Q: What does transition-state theory on optB88-vdW//r²SCAN+rVV10 give for the reaction O-[C6H12BO2]* + HfCl4 → O-HfCl3* + [C6H12BO2]Cl at a full inhibitor layer of pinacolborane (bound by HBpin + H* → BC6H12O2* + H2; 3.3 per nm²), less one molecule per cell, on non-crystalline HfO₂ with 6.7 surface OH groups per square nanometer (1.19 nm² supercell, gas pressure 10 Pa) (remark: not checked against measurements; one patch of a glass that a learned potential made; with estimated vibrations)?
A: The log10 of the rate constant of the reaction from the adsorbed state in s⁻¹ (250 °C) is 1.1.

Q: What does transition-state theory on rev-vdW-DF2//r²SCAN+rVV10 give for the reaction MoOCl4 → MoOCl4* (with its Mo=O added across a bond of the surface's Si, which opens) on amorphous SiO2 with 4.1 F per nm² (1.45 nm² cell, gas at 10 Pa) (remark: this method missed its lab check on sticking probabilities; a higher saddle may lie on the way; one patch of a glass that a learned potential made; the slab has a lower form; with estimated vibrations)?
A: The log10 of the rate constant of the reaction from the adsorbed state in s⁻¹ (250 °C) is 0.1.